{"formula": "Tb2Se3", "sg": "Fddd", "xc": "r²SCAN", "formation energy from the elements [eV/atom]": -2.20}
{"formula": "trigonal Zr3Al6Y25N24", "sg": "P-3m1, no. 164", "xc": "r²SCAN", "crystallographic density D_x [g/cm^3]": 5.54, "E_coh per atom [eV/atom]": 6.09, "total DOS at the Fermi energy [per eV per atom]": 0.167}
{"formula": "Ni10In2Pb3Sn4Ge10", "sg": "Amm2", "case": "(010) surface, no spin", "xc": "GGA-PBEsol", "γ_surf [J m⁻²]": 0.36}
{"formula": "trigonal KSr2C2N4", "sg": "P3m1, no. 156", "xc": "r2SCAN+rVV10", "volume [Å3/atom]": 22.2}
{"formula": "rhombohedral Zn4Ba4Ge19(21-31) slab", "sg": "R3c, no. 161", "xc": "r²SCAN", "remark": "may be polar", "γ_surf [J m⁻²]": 0.81}
{"formula": "trigonal AlBe3AsTe3(11-21) slab", "sg": "P3m1, no. 156", "xc": "r2SCAN+rVV10", "remark": "may be polar", "γ_surf [J m⁻²]": 0.80}
{"formula": "orthorhombic MgZnAlO5B", "sg": "Pbam, no. 55", "xc": "r²SCAN", "formation energy from the elements [eV/atom]": -2.69}
{"formula": "Y2NF", "sg": "R-3m", "xc": "r²SCAN", "volume [Å3/atom]": 16.9}
{"formula": "orthorhombic CdBa2O3", "sg": "Cmc21, no. 36", "xc": "r²SCAN", "volume [Å3/atom]": 20.0}
{"formula": "monoclinic GaFe8(100) slab", "sg": "C2/m, no. 12", "xc": "r²SCAN", "γ_surf [J m⁻²]": 2.33}
{"formula": "orthorhombic LaYB2O6", "sg": "Pmc21, no. 26", "xc": "HSE06", "calculated bandgap energy [eV]": 6.15}
{"formula": "hexagonal TaTe2", "sg": "P-62c, no. 190", "xc": "r2SCAN+rVV10", "formation energy from the elements [eV/atom]": -0.39}
{"formula": "monoclinic ordered Zr0.5Ti0.5Ge0.5Si1.5", "sg": "C2, no. 5", "xc": "GGA-PBEsol", "bulk modulus [GPa]": 139}
{"formula": "tetragonal BiNi2Ba5", "sg": "I4/mcm, no. 140", "xc": "r²SCAN", "highest magnetic moment on any atom [μ_B]": 0.38, "saturation magnetic polarisation J_s [T]": 0.00, "abs(P(E_F)) [%]": 0.00, "energy gain of the FM state over the most stable alternative spin configuration [meV per magnetic atom]": -6}
{"formula": "Ti2Bi", "sg": "I4/mmm", "case": "no spin", "xc": "r2SCAN+rVV10", "formation energy from the elements [eV/atom]": -0.22}
{"formula": "monoclinic Ti4C3N", "sg": "C2/m, no. 12", "xc": "r²SCAN", "bulk modulus [GPa]": 273}
{"formula": "triclinic CaSr2Li2Na2Si2N6", "sg": "P1, no. 1", "xc": "HSE06", "calculated E_g (direct) [eV]": 3.37, "calculated band gap with SOC [eV]": 3.01}
{"formula": "tetragonal Ru3CoPr2Si4", "sg": "P-4m2, no. 115", "xc": "r²SCAN", "remark": "4f moments left out", "magnetic moment per atom [μ_B/atom]": 0.00}
{"formula": "tetragonal LaB2C2(112) slab", "sg": "P4/mbm, no. 127", "xc": "r²SCAN", "γ_surf [J m⁻²]": 1.70}
{"formula": "NaInSn2Se2S4", "sg": "C2/m", "xc": "HSE06", "calculated E_g (direct) [eV]": 2.18}
{"formula": "Ru2TiAl", "sg": "I4/mmm", "xc": "r²SCAN", "crystallographic density D_x [g/cm^3]": 8.31, "signed distance to the hull of all other phases (positive above) [meV atom⁻¹]": -3, "E_coh per atom [eV/atom]": 6.05, "total DOS at the Fermi energy [per eV per atom]": 0.77}
{"formula": "orthorhombic Ti2HoNaO6", "sg": "Pmn21, no. 31", "xc": "r²SCAN", "remark": "4f moments left out", "magnetic moment per atom [μ_B/atom]": 0.00}
{"formula": "Nb2N3", "sg": "Pnma", "case": "(201) surface", "xc": "r²SCAN", "γ_surf [J m⁻²]": 1.89}
{"formula": "monoclinic Rh3LiO6", "sg": "P2/m, no. 10", "xc": "r²SCAN", "crystallographic density D_x [g/cm^3]": 6.06, "signed distance to the hull of all other phases (positive above) [meV atom⁻¹]": 115, "E_coh per atom [eV/atom]": 4.53, "total DOS at the Fermi energy [per eV per atom]": 0.59}
{"formula": "skutterudite Ir2Sn3Se3(31-42) slab", "xc": "r2SCAN+rVV10", "γ_surf [J m⁻²]": 1.27}
{"formula": "orthorhombic Ta2HfON4(023) slab", "sg": "Cmcm, no. 63", "xc": "r²SCAN", "γ_surf [J m⁻²]": 1.29}
{"formula": "rhombohedral Ta8Sc7N16", "sg": "R-3m, no. 166", "xc": "r²SCAN", "bulk modulus [GPa]": 294}
{"formula": "rhombohedral Mg2Sr6Sb2Te5", "sg": "R-3m, no. 166", "xc": "HSE06", "calculated bandgap energy [eV]": 1.78}
{"formula": "monoclinic ordered Cs0.5Li0.5CuSi2O6", "sg": "C2/m, no. 12", "xc": "r2SCAN+U", "surface energy weighted by Wulff facet area fractions [J m⁻²]": 0.58, "percentage of total facet area from the dominant form in the equilibrium morphology [%]": 66, "equilibrium crystal shape (ECS) elongation": 1.15}
{"formula": "CdAl2GeAs4", "sg": "I-42m", "xc": "r²SCAN", "magnetic moment per atom [μ_B/atom]": 0.00}
{"formula": "orthorhombic Ga2InSb3", "sg": "Cmc21, no. 36", "xc": "r2SCANh", "calculated E_g (direct) [eV]": 0.74, "calculated band gap with SOC [eV]": 0.50, "crystallographic density D_x [g/cm^3]": 5.62, "signed distance to the hull of all other phases (positive above) [meV atom⁻¹]": 17}
{"formula": "Cs3TaO4", "sg": "P213", "xc": "HSE06", "calculated bandgap energy [eV]": 5.45}